At the optB88-vdW//rev-vdW-DF2 level, the reaction CH2CN* → CHCN* + H* on N/Ti-terminated TiN(100) (remark: the same calculation in rev-vdW-DF2 missed its lab check) shows an activation energy (E_a) relative to the adsorbed reactant state of 1.84 eV.

At the rev-vdW-DF2 level, *CH3NH → *CH2NH + *H over Ru(0001) (remark: this method missed its lab check) shows an activation energy (E_a) relative to the adsorbed reactant state of 0.50 eV.

According to r2SCAN+rVV10//rev-vdW-DF2, *C2H5 → *CH3CH + *H over Ir(211) (remark: the same calculation in rev-vdW-DF2 missed its lab check) has an activation energy (E_a) relative to the adsorbed reactant state of 0.10 eV.

At the rev-vdW-DF2 level, the reaction SiH2Cl* → SiHCl* + H* on Rh(211) (remark: this method missed its lab check; a bond is so stretched that an adsorbate may be little more than its pieces) shows an activation energy (E_a) relative to the adsorbed reactant state of 0.00 eV.